Computed values

bare TiN(100), reaction [C2H5S]* + Ru(tmm)(CO)3 → [C2H5S]Ru(tmm)(CO)2* + CO (Ru(tmm)(CO)3 = tricarbonyl(trimethylenemethane)ruthenium) at a full inhibitor layer of diethyl sulfide (bound by Et2S → C2H5S* + C2H5*; 2.2 per nm²), less one molecule per cell,, 1.78 nm² cell; r²SCAN+rVV10 (remark: not checked against measurements; a spectator ligand has slipped on or left its metal; an unconfirmed saddle; the top may be a constrained point on the way into the layer); transition-state level, with the zero of energy at the separated reactants: 0.47 eV; ΔE‡ (from the adsorbed state): 1.60 eV